Computed values

| crystal | system | functional | remark | result |
|---|---|---|---|---|
| amorphous SiO2 with a free OH density of 1.4 nm⁻² | etch step (*O)3Si(OH) + HCl(g) → (*O)2SiCl(OH) + *OH (HCl breaking the Si-O back bond), Si site, reactant r(Si-O) = 1.62, 1.63, 1.65, 1.66 Å, rupture of the 1.66 Å bond, A_cell = 1.45 nm² | RPBE//r2SCAN+rVV10 | r2SCAN+rVV10 missed its lab check on barriers; one patch of a glass that a learned potential made; one site of one small amorphous model; the surface is metastable, as it has a lower form | activation barrier (from the adsorbed state) 0.94 eV; transition-state energy (relative to the separated reactants) 0.89 eV; reverse barrier 1.44 eV |
| H-covered Ge(110) | reaction GeH3SiH3(g) + H* → SiH3* + GeH4(g) (exchange with a surface group; the two bonds swap partners) at a surface Ge atom, 1.36 nm² cell | ωB97M-V//r2SCAN+rVV10 | not checked against measurements | activation barrier (from the adsorbed state) 2.63 eV; transition-state energy (relative to the separated reactants) 2.34 eV; reverse barrier (from the adsorbed products) 2.79 eV; overall barrier (largest rise from any state to a later one, desorption included) 2.63 eV |